The reaction [C6H7N]* + HfCl4 → [C6H7N]·HfCl4 at a full inhibitor layer of aniline (bound by aniline → aniline*; 3.3 per nm²), less one molecule per cell, on a-HfO2 surface covered with fluorine at 6.7 atoms/nm² (1.19 nm² surface unit cell, gas-phase pressure of 10 Pa) was studied in transition-state theory on rev-vdW-DF2//r2SCAN+rVV10 (remark: not checked against measurements; one patch of a glass that a learned potential made; the slab has a lower form; with estimated vibrations), where its log10 k_fwd (k_fwd in s⁻¹, adsorbed reactant) at 250 °C equals 3.7.
The reaction C3H4F3S* → C3H4F3* + S* at a full inhibitor layer of CF3C2H4SH (bound by CF3C2H4SH → C3H4SF3* + ½ H2; 5.7 per nm²) on bare Ru(0001) (1.57 nm² cell) was studied in transition-state theory on r2SCAN+rVV10 (remark: this method missed its lab check on layers' densities and losses; the loss may only thin the layer; the product can fall back, so it assumes a further step that takes 1 s; the products may lie far above their lowest places; with estimated vibrations), where its lg(r_net / s⁻¹) per site, competing pathways excluded, T = 150 °C equals -4.3, its lg(r_net / s⁻¹) per site, competing pathways excluded, T = 250 °C equals -3.6, its lg(r_net / s⁻¹) per site, competing pathways excluded, T = 350 °C equals -3.0 and its lg(r_net / s⁻¹) per site, competing pathways excluded, T = 450 °C equals -2.7.
Within rev-vdW-DF2//r2SCAN+rVV10, the reaction Co(CO)3(NO) → O* + C3CoNO3* on clean TiN(100) (surface cell area 1.16 nm²) (remark: r2SCAN+rVV10 missed its lab check on barriers; its electronic state is in doubt; other bonds change too) is found to have a ΔE_TS (vs. separated reactants) of -1.24 eV.
Within transition-state theory on optB88-vdW//r2SCAN+rVV10, the reaction Ru(PhEt)(Et-chd) → Ru(PhEt)* + Et-chd* (Ru(PhEt)(Et-chd) = (1-ethyl-1,4-cyclohexadiene)(ethylbenzene)ruthenium) at a full inhibitor layer of pyridine (bound by pyridine → C5H4N* + ½ H2; 4.7 per nm²), less one molecule per cell, on clean Cu(111) surface (1.48 nm² surface unit cell, gas-phase pressure of 10 Pa) (remark: not checked against measurements; a by-product's leaving isn't counted; a higher saddle may lie on the way; a spectator ligand has slipped on or left its metal; from a constrained structure, not a true saddle; the inhibitors move aside, over an unknown barrier; with estimated vibrations) is found to have a lg(r_net / s⁻¹) per site, competing pathways excluded, T = 150 °C of -26.9, a lg(r_net / s⁻¹) per site, competing pathways excluded, T = 250 °C of -21.7 and a lg(r_net / s⁻¹) per site, competing pathways excluded, T = 350 °C of -18.1.
Within r2SCAN+rVV10, the reaction O-H* + Mn(EtCp)2 → O-Mn(EtCp)* + EtCpH (Mn(EtCp)2 = bis(ethylcyclopentadienyl)manganese) on methyl-terminated amorphous SiO2 with residual OH (2.8 Si-CH3 and 1.4 OH per nm²), a model of SiOCH (surface cell area 1.45 nm²) (remark: one patch of a glass that a learned potential made; the slab may have a lower form) is found to have a H–C separation at the saddle point for the bond that forms of 1.39 Å, a Mn–O separation at the saddle point for the bond that forms of 2.04 Å, a d_TS(O–H) of the bond cleaved in the reaction of 1.25 Å, a Mn-C interatomic distance at the TS geometry (min. of 5 bonds broken in the reaction) of 2.38 Å, a longest manganese–carbon distance in the transition state among the 5 such bonds broken in the reaction of 3.10 Å and a TS imaginary frequency (lower bound) of 1098 1/cm.
Tetrakis(dimethylamido)hafnium adsorbed on a full inhibitor layer of 1-octanethiol (bound by OctSH → C8H17S* + ½ H2; 6.1 per nm²), less one molecule per cell, on clean W(110) surface (1.48 nm² surface unit cell, gas-phase pressure of 10 Pa) was studied in transition-state theory on r2SCAN+rVV10 (remark: not checked against measurements; with estimated vibrations), where its base-10 logarithm of the equilibrium fractional coverage of the intact adsorbate at 250 °C, without reactions equals -10.6.